DFT results

With MS-PBEl, we obtain for FrCsPb2F6 [Fm-3m] (remark: doubtful: the cell and its end members may not have kept one structure) a FrPbF$_{3}$–CsPbF$_{3}$ mixing energy (Pm$\bar{3}$m endmembers as reference) of 0.058 meV per atom.